Simulation summary

Calculations on substitutional Mo on the Ta site in N3Ta2W (space group P31m) (1 in 12) with DFT-LDA (remark: doubtful: the cells may differ in a second way, such as a distortion that only some of them made, so their differences needn't come from the stated change) yield an electronic DOS in a window of about ±0.4 eV centered on the Fermi energy of 0.427 states/eV per atom.
Calculations on Au5Pd4Sc (space group P-1) with WC yield an electronic DOS in a window of about ±0.2 eV centered on the Fermi energy of 0.314 states/eV per atom.
With r2SCAN+SOC, we obtain for the neutral N self-interstitial in Ba3N3Ru (space group P6_3/m) (28-atom cell) an electronic DOS in a window of about ±0.4 eV centered on the Fermi energy of 0.629 states/eV per atom.
Calculations on FeSbTe (space group Pnma) with GGA-PBEsol (remark: not the ground state) yield a mean atomic volume of 27.0 A^3/atom.
Calculations on a (100) slab of AlMgPt2 (space group I4/mmm) (10.2 Å film) with vdW-DF3-opt2 (remark: doubtful: it includes the strain energy of another functional's geometry) yield a γ_surf of 1.58 J m-2.
With DFT-LDA, we obtain for a neutral missing Al atom (site 5 of 5) in Al5As2Ga2P5 (space group Cm) (28-atom cell) (remark: doubtful) a net spin magnetic moment per cell of 0.175 Bohr magnetons and a maximum site-projected spin moment of 0.045 Bohr magnetons.
Calculations on Ga4In3Sb7 (space group I-4m2) with r2SCAN+D3(BJ) yield a computed largest spacing between adjacent energy levels near the Fermi level of 0.216 eV and a computed energy separation between the highest filled and lowest empty states of 0.216 eV.
Calculations on substitutional Zn on the In site in InNi3S2Sn (space group R-3m) (1 in 4) with PBEsol+DMFT yield a maximum long-time d-shell magnetic moment in the paramagnetic phase of 0.062 Bohr magnetons and a largest instantaneous d-electron local moment of 0.983 Bohr magnetons.
With vdW-DF2, we obtain for a neutral missing Hf atom in HfN5NbZr3 (space group I4mm) (50-atom cell) (remark: doubtful: the cells may differ in a second way, such as a distortion that only some of them made, so their differences needn't come from the stated change) an electronic DOS in a window of about ±0.4 eV centered on the Fermi energy of 0.339 states/eV per atom.
Calculations on substitutional Tl on the In site (site 2 of 3) in Ag3CuIn4Te8 (space group P-4) (1 in 8) with PBE0-1/3 yield a computed largest spacing between adjacent energy levels near the Fermi level of 1.796 eV and a computed energy separation between the highest filled and lowest empty states of 1.796 eV.
With DFT-LDA, we obtain for Nb2PdS4Se2 (space group C2/m) (remark: doubtful: it includes the strain energy of another functional's geometry) a ΔEf of -0.89 eV atom⁻¹.
Calculations on K2SrCd2O4 (space group C2/m) with r2SCAN+D3(BJ)-ATM (remark: doubtful) yield a hole effective mass (harmonic mean over directions) of 1.805 m_e.
With GGA-PBEsol, we obtain for BaCu2GeSe4 (space group P3_121) a ΔEf of -0.72 eV atom⁻¹.
With rev-vdW-DF2, we obtain for PdPt5Te12 (space group C2/m) an electronic DOS in a window of about ±0.4 eV centered on the Fermi energy of 0.347 states/eV per atom.
With rev-vdW-DF2, we obtain for Cl2N3Se2V (space group P-1) a ΔEf of -0.18 eV atom⁻¹.
Calculations on CPbY3 (space group Pm-3m) with WC yield an electronic DOS in a window of about ±0.4 eV centered on the Fermi energy of 0.441 states/eV per atom.